Calculated properties

At the DFT-r2SCAN level, the (120) surface of V2SiO4 (space group Imma) shows a work function of 3.7 eV. At the r²SCAN+rVV10 level, a (132) slab of Sc3Co4Pd2In2Sn (space group Immm, orthorhombic) shows a work function of 4.2 eV.